Task: estimate the DD-PBE0 on HSE06 geometries result for P at the Al position (P(Al)) in w-aluminium nitride (charge -1, spin 1/2, about Cs symmetry, nucleus: N with 1 P at 1.77 Å and 3 Al at 1.88 to 1.95 Å, 1.77 Å from the atom with the most spin, mean of 2 alike) (remark: this charge is never the stable one).
Answer: isotropic ¹⁴N hyperfine coupling a 1.63 MHz, axial ¹⁴N hyperfine coupling b (A∥ = a + 2b) 2.49 MHz, quadrupole coupling eQVzz/h of ¹⁴N 1.90 MHz and net spin on the atom (in its Voronoi cell) 0.052 electrons

Q: What does r2SCAN on HSE06 geometries give for interstitial F in wurtzite GaN [P63mc] (charge 0, spin 1/2, about Cs symmetry, nucleus: N with 3 Ga at 1.88 to 1.95 Å and 1 F at 2.14 Å, with the most spin) (remark: this charge is never the stable one; in a test radical the isotropic part was over 25% off the all-electron value)?
A: The isotropic ¹⁴N hyperfine coupling a is 58.1 MHz and the axial ¹⁴N hyperfine coupling b (A∥ = a + 2b) is 38.8 MHz.

Task: estimate the PBEsol on HSE06 geometries result for interstitial N in β-Si3N4 [P63/m] (charge +2, spin 1/2, about Cs symmetry, nucleus: N with 3 Si at 1.67 to 1.73 Å, 3.67 Å from the atom with the most spin).
Answer: isotropic ¹⁴N hyperfine coupling a 3.85 MHz, axial ¹⁴N hyperfine coupling b (A∥ = a + 2b) 1.58 MHz, quadrupole coupling eQVzz/h of ¹⁴N -1.97 MHz and net spin on the atom (in its Voronoi cell) 0.028 electrons

Q: What does HSE give for interstitial H next to interstitial H in h-BN [P63/mmc] (at the measured lattice, charge +1, spin 1/2, about Cs symmetry, nucleus: N with 3 B at 1.44 to 1.46 Å, 2.16 Å from the atom with the most spin, mean of 2 alike) (remark: this charge is never the stable one)?
A: The isotropic ¹⁴N hyperfine coupling a is 11.4 MHz, the axial ¹⁴N hyperfine coupling b (A∥ = a + 2b) is 8.12 MHz, the quadrupole coupling eQVzz/h of ¹⁴N is 0.78 MHz, the field-gradient asymmetry η is 0.56, the net spin on the atom (in its Voronoi cell) is 0.147 electrons and the net s spin on the atom (in its PAW sphere) is 0.006 electrons.

Task: estimate the HSE result for Cu at the Si position (Cu(Si)) in disilicon dinitride oxide [Cmc21] (charge -1, spin 1, about C1 symmetry, nucleus: N with 2 Si at 1.68 to 1.69 Å and 1 Cu at 1.91 Å, 1.91 Å from the atom with the most spin).
Answer: isotropic ¹⁴N hyperfine coupling a 25.2 MHz, axial ¹⁴N hyperfine coupling b (A∥ = a + 2b) 5.80 MHz, quadrupole coupling eQVzz/h of ¹⁴N -2.78 MHz, field-gradient asymmetry η 0.63, net spin on the atom (in its Voronoi cell) 0.235 electrons and net s spin on the atom (in its PAW sphere) 0.020 electrons